{"compound": "4H-SiC", "space_group": "P6_3mc", "system": "pair made of interstitial H and vanadium incorporated on the Si sublattice, 4H polytype, charge -1, spin 1/2, on the hexagonal site of Si, about Cs symmetry, nucleus: Si with 4 C at 1.85 to 1.89 Å, 3.09 Å from the atom with the most spin, mean of 2 alike", "method": "HSE06", "remark": "a mean over unlike nuclei or directions; the isotropic part lacks core polarization", "²⁹Si a_iso [MHz]": -16.1, "A_dip(²⁹Si) (A∥ = A_iso + 2A_dip) [MHz]": -1.12}
{"compound": "beta-Si3N4", "system": "Ti_{Si}–B_{Si}, charge 0, spin 1/2, about Cs symmetry, nucleus: Si with 4 N at 1.73 to 1.74 Å, 3.36 Å from the atom with the most spin, mean of 2 alike", "method": "r²SCAN on HSE06 geometries", "remark": "the isotropic part lacks core polarization", "²⁹Si a_iso [MHz]": 4.27, "A_dip(²⁹Si) (A∥ = A_iso + 2A_dip) [MHz]": -0.43}
{"compound": "Si", "system": "Ge_{Si}–Au_{Si}, charge 0, spin 3/2, about C3v symmetry, nucleus: Si with 4 Si at 2.36 Å, 5.94 Å from the atom with the most spin, mean of 6 alike", "method": "PBEsol on HSE06 geometries", "remark": "the ground state is unsure; the isotropic part lacks core polarization", "²⁹Si a_iso [MHz]": -7.56, "A_dip(²⁹Si) (A∥ = A_iso + 2A_dip) [MHz]": -1.47}